DFT results

- (11-20) CsRbAuCl surface (space group R3m, rhombohedral), 14.4 Å thin film: r²SCAN E_vac − E_CBM 1.59 eV
- (11-20) RbGeO6I surface (space group P312, trigonal), 5.1 Å thin film: HSE E_vac − E_CBM 3.78 eV
- (100) MgCdZnS3 surface (space group Imm2, orthorhombic), 7.9 Å thin film: TASK E_vac − E_CBM 2.60 eV
- LiCeCu2P2, thin film exposing the (11-20) face, ca. 8 Å thick, outermost cerium exchanged for yttrium: HSE (remark: doubtful) E_vac − E_CBM 3.53 eV
- (110) Cs2AgIrCl6 surface (space group Fm-3m, cubic), 7.1 Å thin film: r²SCAN E_vac − E_CBM 4.64 eV
- (110) GaAlNAs surface (space group P2221, orthorhombic), 10.7 Å thin film: r2SCAN+rVV10 E_vac − E_CBM 4.64 eV
- Ag2O3 (space group Fdd2), (110) surface, 12.1 Å film: r²SCAN E_vac − E_CBM 6.13 eV
- TlCrO2Cl2 (space group Pmm2), sheet, 1 layer: LDA (remark: doubtful) E_vac − E_CBM 5.88 eV
- In2AlGaS3Se, two-dimensional crystal: HSE06@PBE (remark: doubtful) E_vac − E_CBM 3.90 eV
- W2SeTe3 (space group Cm, monoclinic), two-dimensional crystal, 3-layer: HSE (remark: doubtful) E_vac − E_CBM 3.37 eV
- (110) half-Heusler TiRhSb surface, 4.3 Å thin film: r2SCAN+D3(BJ)-ATM E_vac − E_CBM 4.03 eV
- BaTiV2O8 (space group P-3m1), (10-10) surface, 4.8 Å film: HSE E_vac − E_CBM 3.43 eV
- (001) CdZrF6 surface (space group Fm-3m, cubic), 8.4 Å thin film: HSE E_vac − E_CBM 3.73 eV
- AuInTe2, neutral vacancy on the gold sublattice in a sheet, 32 atoms/cell: r²SCAN E_vac − E_CBM 4.56 eV
- (11-20) LiSn3BiTe5 surface (space group R3m, rhombohedral), 8.8 Å thin film: LAK E_vac − E_CBM 3.76 eV
- InAl3As3Sb (space group R3m), (11-20) surface, 8.4 Å film: HSE E_vac − E_CBM 3.89 eV
- wolframite-type FeMoO4 (space group P2/c), (110) surface, 3.6 Å film: r²SCAN E_vac − E_CBM 5.23 eV
- Bi2S2Te (space group R3m, rhombohedral), two-dimensional crystal, layer count 1: HSE06+D3 (remark: doubtful) E_vac − E_CBM 5.10 eV
- (001) GeTe surface (space group P4/m, tetragonal), 9.9 Å thin film: r²SCAN E_vac − E_CBM 4.31 eV; vs experiment: GeTe (R3m): electron affinity 4.2 eV (2e+20 carriers per cm³, from Al-Al2O3-GeTe junction, tunnelling)
- (100) Hg2SeTe surface (space group P-4m2, tetragonal), 15.7 Å thin film: LDA E_vac − E_CBM 5.02 eV
- (10-11) SrAs2O6 surface (space group P63/mcm, hexagonal), 3.9 Å thin film: GGA-PBEsol E_vac − E_CBM 4.32 eV
- (110) Ag2GeS2Se surface (space group Cmc21, orthorhombic), 6.0 Å thin film: r²SCAN E_vac − E_CBM 4.02 eV
- Sb6Se2Te7 (space group Cm, monoclinic), two-dimensional crystal, 2-layer: rVV10 (remark: doubtful) E_vac − E_CBM 4.64 eV
- (11-20) In3GaPAs3 surface (space group P3m1, trigonal), 8.4 Å thin film: PBEsol+D3(BJ) E_vac − E_CBM 3.84 eV
- (100) K2NiF4-type Ba2SnO4 surface, 10.4 Å thin film: HSE E_vac − E_CBM 1.53 eV
- (0001) AlP3 surface (space group R-3m, rhombohedral), 9.1 Å thin film: GGA-PBEsol E_vac − E_CBM 5.16 eV
- (110) Cd2OS surface (space group Cmc21, orthorhombic), 10.5 Å thin film: HSE (remark: doubtful: the cells may differ in a second way, such as a distortion that only some of them made, so their differences needn't come from the stated change) E_vac − E_CBM 4.52 eV
- (100) Ag3Te surface (space group I4/mmm, tetragonal), 4.3 Å thin film: r²SCAN E_vac − E_CBM 3.80 eV
- (100) Hg3STe2 surface (space group I-4m2, tetragonal), 6.7 Å thin film: LAK E_vac − E_CBM 4.44 eV
- (11-20) CdHg4Se2Te3 surface (space group R3m, rhombohedral), 9.0 Å thin film: LDA E_vac − E_CBM 4.30 eV
- (10-10) KCrS2 surface (space group P-3m1, trigonal), 12.4 Å thin film: LDA E_vac − E_CBM 3.41 eV
- (010) SrTa2O6 surface (space group C2/m, monoclinic), 7.7 Å thin film: r²SCAN E_vac − E_CBM 2.37 eV